Benchmark for Zr5ZnSb3 (P63/mcm)

Lattice constant a: calculated: DFT (r2SCAN) 8.63 Å | measured: 8.607 Å (Mn5Si3 type, Zn-filled)
Lattice constant c: calculated: DFT (r2SCAN) 5.85 Å | measured: 5.836 Å (Mn5Si3 type, Zn-filled)